Simulation summary

formula  case  method  remark  result
hafnon (HfO₄Si)  vacancy-Ti pair (v_Hf–Ti_Hf), charge -1, spin 1/2, about C1 symmetry, nucleus: Hf with 8 O at 1.97 to 2.36 Å, 2.36 Å from the atom with the most spin  DD-PBE0 on HSE06 geometries  this charge is never the stable one; the isotropic part lacks core polarization  isotropic ¹⁷⁷Hf hyperfine coupling a -12.6 MHz; axial ¹⁷⁷Hf hyperfine coupling b (A∥ = a + 2b) -0.42 MHz
reaction Ni(EtCp)2* → Ni(EtCp)* + (EtCp)* on Ni/Si-terminated NiSi(111) precovered with 2.6 N(CH3)2 per nm²  slab area 1.54 × 10⁻¹⁴ cm² per cell  harmonic transition-state theory on optB88-vdW//rev-vdW-DF2  the same calculation in rev-vdW-DF2 missed its lab check on clean surfaces' barriers; a lower path may have been missed; any barrier to entering the layer is left out; only an estimate, as no saddle converged; may be too fast, as any rise to the separated fragments isn't counted  log10 of the reaction probability per collision from the gas (300 °C, if the layer doesn't block it) -4.7